{"compound": "AlAg₂Ca₅", "space_group": "I4/mcm, #140", "method": "DFT (r2SCAN)", "mean Bader effective charge QB of Ca [e]": 1.27, "mean Bader effective charge QB of Ag [e]": -1.73, "mean Bader effective charge QB of Al [e]": -2.89}
{"compound": "Zn₂Mg₄La", "space_group": "Cmmm, #65", "method": "DFT (r2SCAN)", "mean Bader effective charge QB of La [e]": 1.36, "mean Bader effective charge QB of Mg [e]": 0.79, "mean Bader effective charge QB of Zn [e]": -2.26}
{"compound": "Al₃Au₂Ba", "space_group": "Cmcm, #63", "method": "DFT (r2SCAN)", "mean Bader effective charge QB of Ba [e]": 1.17, "mean Bader effective charge QB of Au [e]": -2.19, "mean Bader effective charge QB of Al [e]": 1.07}
{"compound": "CoBaSb₂", "space_group": "Cmcm, #63", "method": "r²SCAN+rVV10", "mean Bader effective charge QB of Ba [e]": 1.24, "mean Bader effective charge QB of Co [e]": -0.17, "mean Bader effective charge QB of Sb [e]": -0.53}
{"compound": "chalcopyrite lithium aluminum telluride", "method": "r²SCAN+rVV10", "mean Bader effective charge QB of Li [e]": 0.88, "mean Bader effective charge QB of Al [e]": 2.02, "mean Bader effective charge QB of Te [e]": -1.45}
{"compound": "AlCuSrBa", "space_group": "R3m, #160", "method": "r²SCAN+rVV10", "mean Bader effective charge QB of Ba [e]": 0.79, "mean Bader effective charge QB of Sr [e]": 0.93, "mean Bader effective charge QB of Cu [e]": -1.50, "mean Bader effective charge QB of Al [e]": -0.22}
{"compound": "Bi₃SrO₄I₃", "space_group": "I4mm, #107", "method": "r²SCAN+rVV10", "mean Bader effective charge QB of Sr [e]": 1.57, "mean Bader effective charge QB of Bi [e]": 1.78, "mean Bader effective charge QB of O [e]": -1.27, "mean Bader effective charge QB of I [e]": -0.61}
{"compound": "ZnNi₄Sc₃", "space_group": "R3̄m, #166", "method": "DFT (r2SCAN)", "mean Bader effective charge QB of Sc [e]": 1.49, "mean Bader effective charge QB of Ni [e]": -1.10, "mean Bader effective charge QB of Zn [e]": -0.07}
{"compound": "Ba6Bi3Sb", "space_group": "P21/c", "method": "r²SCAN+rVV10", "mean Bader effective charge QB of Ba [e]": 1.26, "mean Bader effective charge QB of Bi [e]": -1.88, "mean Bader effective charge QB of Sb [e]": -1.91}
{"compound": "Sc4Pd15Sn", "space_group": "P4/mmm", "method": "DFT (r2SCAN)", "mean Bader effective charge QB of Sc [e]": 1.66, "mean Bader effective charge QB of Pd [e]": -0.50, "mean Bader effective charge QB of Sn [e]": 0.88}
{"compound": "PtPd₂Ni", "space_group": "P4/mmm, #123", "method": "DFT (r2SCAN)", "mean Bader effective charge QB of Ni [e]": 0.43, "mean Bader effective charge QB of Pd [e]": -0.03, "mean Bader effective charge QB of Pt [e]": -0.38}
{"compound": "AlCu₃", "space_group": "P4/mmm, #123", "method": "DFT (r2SCAN)", "mean Bader effective charge QB of Cu [e]": -0.54, "mean Bader effective charge QB of Al [e]": 1.61}